Computed values

formula; space group; theory; formation energy [eV/atom]; experimental value
Y₂ZrSi₂; P4/mbm, no. 127; DFT-r2SCAN; -0.77; -
Ra₂SiSe₂S₂; P2₁/m, no. 11; r2SCAN+rVV10; -1.78; -
Rb₃CuCd₂F₉; C2/m, no. 12; DFT-r2SCAN; -2.59; -
Pr₆N₃S₄Br; Pnma, no. 62; DFT-r2SCAN; -2.08; -
Mg₃RhAu₂Ga₃; P-62m, no. 189; DFT-r2SCAN; -0.53; -
HfCrMn; Pm, no. 6; DFT-r2SCAN; -0.05; -
NiAuSe4; P2/m; DFT-r2SCAN; -0.20; -
Ru₂NbGa; P4/mmm, no. 123; DFT-r2SCAN; -0.48; -
Na₂Li₂CeO₄; C2/m, no. 12; DFT-r2SCAN; -2.41; -
RaCu₂O₂; I4₁/amd, no. 141; DFT-r2SCAN; -1.42; -
CuAs2O6; C2/m; r2SCAN+U; -1.27; -
RaCe₂Mn₂O₇; I4/mmm, no. 139; r2SCAN+U; -2.96; -
RaGdCuS₃; Cmcm, no. 63; DFT-r2SCAN; -1.92; -
ZnFe₃(P₂O₇)₂; P2₁/c, no. 14; r2SCAN+U; -2.19; -
Mg12In3Ga; P4/mmm; DFT-r2SCAN; -0.10; -
Y₃AgGa; Cmcm, no. 63; DFT-r2SCAN; -0.40; -
Rb2NbI2Cl4; Fmmm; r2SCAN+rVV10; -1.69; -
C₁₃H₁₄BrN₃O₂; P-1, no. 2; r2SCAN+rVV10; -0.18; -
Cs₂Na(NH₂)₃; P4₂/m, no. 84; DFT-r2SCAN; -0.41; -
ScAu6Si2; P4/mmm; DFT-r2SCAN; -0.25; -
Mg₆In₂Sn; P4₂/mnm, no. 136; DFT-r2SCAN; -0.09; -
CaAl₂(NH₂)₈; Pc, no. 7; r2SCAN+rVV10; -0.64; -
Sr4AuSn; C2/c; DFT-r2SCAN; -0.58; -
B2 YIn; -; DFT-r2SCAN; -0.60; -
MnIr2Zn; Fm-3m; DFT-r2SCAN; -0.34; -
NdI2Br; C2/m; r2SCAN+rVV10; -1.77; -
CoAs₂; P2₁/c, no. 14; DFT-r2SCAN; -0.28; formation enthalpy = -92.1 kJ/mol, or -0.318 eV/atom
LiTlCe₂S₄; Cmcm, no. 63; r2SCAN+rVV10; -1.85; -
LiMn₂SnO₆; P1, no. 1; r2SCAN+U; -1.94; -
MgPdAg; Cm, no. 8; DFT-r2SCAN; -0.42; -
Pd₄S; P-42₁c, no. 114; DFT-r2SCAN; -0.22; formation enthalpy = -16.5 kcal/mol (298 K)
ZrCoRhSi₂; I-4m2, no. 119; DFT-r2SCAN; -0.88; -